First-principles data

r²SCAN+rVV10 gives the band of the O-H stretch of OH bonded to Si (2 modes per cell) at the reacting site before the step O-H* + Si(nPr)Cl3 → O-Si(nPr)Cl2* + HCl on a-SiO2 terminated by OH at an areal density of 4.1 nm⁻² (supercell cross-section 1.5 nm²) (remark: such values missed their lab check in r2SCAN+rVV10; one small patch, and a learned potential made the glass) a min. harmonic freq. in the band of 3831 cm^-1, an upper end of the band's harmonic frequency range of 3861 cm^-1, a harmonic IR band position for out-of-plane polarization of 3859 cm^-1 and a harmonic frequency for in-plane polarization of 3835 cm^-1.